compound & case & method & remark & net spin on all the Hf atoms [electrons] & net spin on all the Lu atoms [electrons] & net spin on all the O atoms [electrons] \\
\hline
ferroelectric orthorhombic hafnium oxide & lutetium-for-hafnium substitution, q = 0, S = 1/2, approximately C1 symmetry & r2SCAN on HSE06 geometries & a lower, rearranged state exists; the defect's images may have set the spin's place; the electron may be partly the host's own & -0.04 & 0.01 & 1.03 \\